First-principles data

## ScSeS(100) in P2₁, 14.7 Å thick
r²SCAN+D3(BJ)-ATM results
remark: doubtful: the cells may differ in a second way, such as a distortion that only some of them made, so their differences needn't come from the stated change
ionization potential (IP): 4.72 eV

## MgGaAs in C2, (100) surface, 14.8 Å film
HSE12s results
ionization potential (IP): 4.65 eV

## Hg₂SnCs₂Te₄(100) in C2/m, 8.1 Å thick
HSE06 results
ionization potential (IP): 4.80 eV

## ThNCl(100) in P4/nmm, 12.1 Å thick
HSE12+SOC results
ionization potential (IP): 5.28 eV

## MgSc2SnO6 in P-3m1, (10-10) surface, 8.7 Å film
r2SCAN results
ionization potential (IP): 5.52 eV

## chalcopyrite CuGaTe2 in I-42d, (110) surface, 4.2 Å film
r2SCAN results
ionization potential (IP): 5.12 eV

## Sn₂ZrS₂Se₄, two-dimensional crystal
HSE06 results
remark: doubtful
ionization potential (IP): 6.61 eV

## Mo₂NbSe₆, neutral Se vacancy (next to 1 Mo and 2 Nb) in a sheet, supercell of 27 atoms
r²SCAN+D3(BJ) results
remark: doubtful
ionization potential (IP): 5.49 eV

## In₂SeS(100) in Pmn2₁, 10.1 Å thick
PBEsol results
ionization potential (IP): 5.50 eV

## Sn₂TiZr₂Se₁₀ in C2/m, two-dimensional crystal, 2-layer-thick film
HSE06+D3 results
ionization potential (IP): 6.24 eV

## GaBaGeH(112̄0) in P3m1, 4.3 Å thick
r²SCAN+D3(BJ) results
ionization potential (IP): 3.59 eV

## SnLiRbF₆(112̄0) in P312, 10.8 Å thick
r2SCAN results
ionization potential (IP): 7.06 eV

## HgCd₂Se₂Te(010) in Cm, 6.6 Å thick
r2SCAN results
ionization potential (IP): 5.61 eV

## BiAsSe₃ in R3m, two-dimensional crystal, 1 monolayer
vdW-DF-C09 results
ionization potential (IP): 5.74 eV

## GaMnInF₆(112̄0) in P312, 10.9 Å thick
HISS results
ionization potential (IP): 7.39 eV

## Hf₂S₃Se in Pm, two-dimensional crystal, 2-layer-thick film
rVV10 results
ionization potential (IP): 6.14 eV